Computed values

Compound; Space group; Theory; Remark; Result
Al₅Fe₆Nb; Immm; r2SCAN; -; bulk modulus 110 GPa
IrNbTa₆; Cmmm; r2SCAN; metallic, and in good metals electrons carry most of the heat; "bulk over shear modulus 3.82; longitudinal sound speed 4.24 km/s; transverse sound speed 1.87 km/s; mean sound speed 2.11 km/s; Debye temperature 243 K; minimum lattice thermal conductivity 0.66 W/(m K)"
Ag₂FeGeSe₄; Pmn2₁; r²SCAN shifted to the HSE06 gap; -; "calculated onset above band gap 0.10 eV; onset of direct absorption at 10 per μm 1.67 eV; direct absorption at 589 nm 14 per μm; efficiency of an ideal solar cell 0.5 μm thick by direct absorption 30.5 %"
C₂₄H₂₈O₁₁S₂; C2; r²SCAN+rVV10; -; "mean Bader basin volume (C) 9.4 Å³; mean Bader basin volume (H) 6.3 Å³; mean Bader basin volume (O) 16.5 Å³; mean Bader basin volume (S) 5.5 Å³"
CoPt₃; P6₃/mmc; r2SCAN; -; formation energy -0.1 eV per atom
Al₂Ge₈Y₁₁; I4/mmm; r2SCAN; -; "shear modulus 44.8 GPa; Young's modulus 112 GPa; Poisson ratio 0.25; density 5.41 g/cm³; hydrostatic bulk modulus 76.0 GPa; universal anisotropy index 0.17"
Al₄Mn₃Rh; P2/m; r2SCAN; metallic, and in good metals electrons carry most of the heat; "bulk over shear modulus 1.66; longitudinal sound speed 5.85 km/s; transverse sound speed 3.38 km/s; mean sound speed 3.75 km/s; Debye temperature 467 K; minimum lattice thermal conductivity 1.2 W/(m K)"
YPd2Ga2; I4/mmm; r2SCAN; -; density 7.88 g/cm³
Mg₂Pd₂Zn; Immm; r2SCAN; -; "width of hyperbolic range 0.00 eV; mean interband ε2 from 800 to 2500 nm 20"
AlTa₂Zn₃; P6₃/mmc; r2SCAN; -; "unscreened plasma energy of free electrons 3.47 eV; least unscreened plasma energy over polarisations 2.90 eV; lowest plasmon 17.72 eV; sunlight absorbed by an opaque piece 46 %; daylight through a 10 nm film 22 %; width of hyperbolic range 0.00 eV"
GeNNi₂Sr; Cmcm; r2SCAN; -; volume 15 Å³ per atom
AcFI₂; R3m; r²SCAN shifted to the HSE06 gap + SOC; -; "onset of direct absorption at 1 per μm 4.02 eV; calculated onset above band gap 0.08 eV; onset of direct absorption at 10 per μm 5.08 eV; direct absorption at 589 nm 0.00 per μm; efficiency of an ideal solar cell 0.5 μm thick by direct absorption 0.0 %"